Computed values

- CH₃CHO adsorbed on the Ni/Si-terminated NiSi(111) surface: optB88-vdW//rev-vdW-DF2 (remark: the same calculation in rev-vdW-DF2 missed its lab check on binding energies) ΔG of adsorption at 200 °C and a pressure of 10 Pa, harmonic adsorbate model -0.67 eV, ΔG of adsorption at 300 °C and a pressure of 10 Pa, harmonic adsorbate model -0.39 eV, ΔG of adsorption at 400 °C and a pressure of 10 Pa, harmonic adsorbate model -0.12 eV
- CH₃OH adsorbed on C49 TiSi₂(021) with Si termination (a < c < b setting): rev-vdW-DF2 (remark: this method missed its lab check on binding energies) ΔG of adsorption at 200 °C and a pressure of 10 Pa, harmonic adsorbate model 0.65 eV, ΔG of adsorption at 300 °C and a pressure of 10 Pa, harmonic adsorbate model 0.88 eV, ΔG of adsorption at 400 °C and a pressure of 10 Pa, harmonic adsorbate model 1.10 eV
- SiH3OC(CH3)(CHC(CH3)(O)) adsorbed on Sc/Si-terminated ScSi(010) (axes c < a < b): r²SCAN+rVV10//rev-vdW-DF2 (remark: the same calculation in rev-vdW-DF2 missed its lab check on binding energies; the program warned about an electronic state; a lower, chelated state may have been missed) ΔG of adsorption at 200 °C and a pressure of 10 Pa, harmonic adsorbate model -2.15 eV, ΔG of adsorption at 300 °C and a pressure of 10 Pa, harmonic adsorbate model -1.82 eV, ΔG of adsorption at 400 °C and a pressure of 10 Pa, harmonic adsorbate model -1.50 eV
- c-CH₂CH₂CH₂CHCH/Ru(0001): r²SCAN+rVV10//rev-vdW-DF2 (remark: the same calculation in rev-vdW-DF2 missed its lab check on binding energies) ΔG of adsorption at 200 °C and a pressure of 10 Pa, harmonic adsorbate model -0.56 eV, ΔG of adsorption at 300 °C and a pressure of 10 Pa, harmonic adsorbate model -0.28 eV, ΔG of adsorption at 400 °C and a pressure of 10 Pa, harmonic adsorbate model -0.01 eV